{"compound": "Hf3Mo3AsP2", "space_group": "P-62m", "method": "r2SCAN meta-GGA", "number of electrons in occupied 4p states per As atom": 3.3, "occupied As 4p band centre relative to EF [eV]": -5.11, "number of electrons in occupied 3p states per P atom": 3.6, "occupied P 3p band centre relative to EF [eV]": -4.54}
{"compound": "Y3ScGa12", "space_group": "P4/mmm", "method": "r2SCAN meta-GGA", "hyperbolic bandwidth [eV]": 0.00, "interband ε2 averaged over 800–2500 nm": 32}
{"compound": "Cs2Pb3", "space_group": "C2/c", "method": "r²SCAN shifted to the HSE06 gap", "electronic contribution to the dielectric constant": 32.9, "index of refraction at 589 nm": 3.40, "birefringence Δn at long wavelengths": 5.394, "birefringence at a wavelength of 589 nm": 1.130, "direct-transition absorption onset at α = 1 × 10⁴ cm⁻¹ [eV]": 0.30, "calculated excess of the optical onset over the energy gap [eV]": 0.10}
{"compound": "Ag5SbTe6", "space_group": "C2/m", "method": "r²SCAN+rVV10", "average atomic basin volume of silver from Bader analysis [Å^3]": 19.8, "average atomic basin volume of antimony from Bader analysis [Å^3]": 23.8, "average atomic basin volume of tellurium from Bader analysis [Å^3]": 30.2}
{"compound": "HfNiCuAl", "space_group": "P-6m2", "method": "r2SCAN meta-GGA", "real permittivity ε′ at 633 nm": 8.3, "imaginary permittivity ε″ at 633 nm": 16}
{"compound": "PuOsH5", "space_group": "Cmcm", "method": "r2SCAN meta-GGA", "hole effective mass along the a axis [m0]": 5.5, "hole mass parallel to the c-axis [m0]": 29}
{"compound": "Ti6Sn2P", "space_group": "P-62m", "method": "r2SCAN meta-GGA", "E_f [eV/atom]": -0.67}
{"compound": "ZnGaAlO4", "space_group": "Imma", "method": "r²SCAN shifted to the HSE06 gap", "zero-frequency electronic refractive index": 1.81, "electronic contribution to the dielectric constant": 3.27, "index of refraction at 589 nm": 1.83, "birefringence Δn at long wavelengths": 0.022, "birefringence at a wavelength of 589 nm": 0.024, "constringence": 55}